Computed values

At the AM05 level, a neutral P vacancy (site 3 of 3) in Ga7P3Sb4 (space group Cm) (42-atom cell, from the pure elements) (remark: doubtful: it includes the strain energy of another functional's geometry) shows a defect formation energy of 1.92 eV.
According to DFT-HSE06, the (10-10) surface of BaZrPd2Sb2 (space group P-3m1) (11.8 Å film) (remark: doubtful: it includes the strain energy of another functional's geometry) has a surface energy of 0.97 J/m².
At the DFT-PBEsol level, a neutral Pt vacancy (site 5 of 5) in MoCoPt14 (space group P4/mmm) (32-atom cell, from the pure elements) shows a defect formation energy of 1.44 eV.
At the DFT-HSE06 level, a neutral O interstitial defect (Oᵢ) in monoclinic Ge₄STe₃ (space group Cm) (32-atom cell) shows a calculated widest gap near the Fermi level of 0.399 eV and a calculated gap between filled and empty levels of 0.399 eV.